Simulation summary

r2SCAN predicts that Co7H (space group R-3) has a heat of formation of 0.05 eV/atom.
r2SCAN gives Li2ScCuAs2 (space group P3m1) a heat of formation of -0.90 eV/atom.
PBE gives Ir9Cu (space group R-3m) a heat of formation of 0.02 eV/atom.
r2SCAN predicts that Fe3Co2Ga (space group P4/mmm) has a heat of formation of -0.19 eV/atom.